First-principles data

Calculations on Sr2CdF6 (Cmce) with GW (G0W0@r2SCAN) yield a theoretical energy band gap of 7.91 eV.